Simulation summary

Within r2SCAN+rVV10, the (010) surface of orthorhombic plutonium telluride (PuTe$_3$) [Cmcm, #63] is found to have a γ$_{surf}$ of 0.18 J/m².

monoclinic AgSrAsO$_4$ [P2$_1$, #4] was studied in HSE, where its computed minimum direct energy gap equals 3.67 eV and its mass per unit volume equals 5.32 g cm⁻³.

Within r²SCAN, the (11$\bar{2}$2) surface of trigonal hafnium nitride (Hf$_6$N) [P$\bar{3}$1c, #163] is found to have a γ$_{surf}$ of 2.01 J/m².

tetragonal Pu-Ni-Sn compound Pu$_2$Ni$_2$Sn [P4/mbm, #127] was studied in r²SCAN, where its V/N equals 19.8 Å^3/atom.

Within HSE, orthorhombic strontium gallium telluride (SrGa$_2$Te$_4$) [Cccm, #66] is found to have a ΔH$_f$ of -0.89 eV atom⁻¹.

Within r2SCAN0, Rb16PbHg7F32 [P4/mmm] is found to have a computed E$_g$ of 4.09 eV.

schafarzikite-type NiSb$_2$O$_4$ was studied in r²SCAN, where its G equals 22 GPa and its Young's modulus of elasticity equals 58 GPa.

Within r²SCAN, orthorhombic Mg-Ni-Ga compound MgNi$_6$Ga$_6$ [Immm, #71] (remark: the magnetic order is undecided) is found to have a magnetization M of 0.05 μB per atom.